Simulation summary

compound, case, theory, remark, quadrupole interaction constant C_Q of the ⁷¹Ga nucleus [MHz]
non-crystalline InGaZnO4, "Ga atom (bonded to 5 O; to 4 O without the defect; 2.40 Å from the defect) at interstitial H (charge +1; as a hydroxyl; nearest metals Ga at 2.4 Å, Ga at 2.7 Å, Zn at 2.7 Å, Ga at 2.8 Å and Ga at 3.2 Å)", HSE06 on r2SCAN geometries, such values missed their lab check; a learned potential made the glass; includes a lasting rearrangement of the glass, -9.5